| Compound | Space group | System | Method | Remark | A_iso(⁶⁹Ga) [MHz] | b(⁶⁹Ga) (axial hf term, A∥ = a + 2b) [MHz] |
|---|---|---|---|---|---|---|
| wurtzite GaN | P63mc | interstitial Ni, charge +2, spin 1, about C3v symmetry, nucleus: Ga with 4 N at 1.84 to 2.06 Å and 1 Ni at 2.29 Å, 2.29 Å from the atom with the most spin, mean of 3 alike | DD-PBE0 on HSE06 geometries | the isotropic part lacks core polarization | -18.8 | 0.63 |